First-principles data

We ran HSE06 at r2SCAN's lattice on the C_{Si}-C_{i} complex in 4H-SiC [P63mc] (4H, q = +1, Cs symmetry) and found that its smallest bond length r(C–C) in the defect center is 1.403 Å.